Calculated properties

crystal & case & functional & remark & result \\
\hline
clean Mo(110) & tetraisopropoxohafnium adsorbed, 1.54 nm² cell & optB88-vdW//r2SCAN+rVV10 & not checked against measurements & molecular ΔE$_{ads}$ (negative for binding) -3.37 eV \\
2H-AlN & H$_{\mathrm{i}}$, charge 0, spin 1/2, about C3v symmetry, nucleus: Al with 4 N at 1.88 to 1.90 Å, 3.69 Å from the atom with the most spin, mean of 3 alike & DD-PBE0 on HSE06 geometries & this charge is never the stable one; the isotropic part lacks core polarization & isotropic component of the aluminum-27 hyperfine interaction 5.52 MHz; axial part b of the aluminum-27 hyperfine interaction (A∥ = A$_{iso}$ + 2b) 0.60 MHz \\